With r2SCAN+rVV10, we obtain for a film of hexagonal yttrium disilicide (10-11) on calcium magnesium nitride (0001) (remark: this method failed a lab check: work of separation) an ideal work of separation (W_sep) of 0.89 J/m2.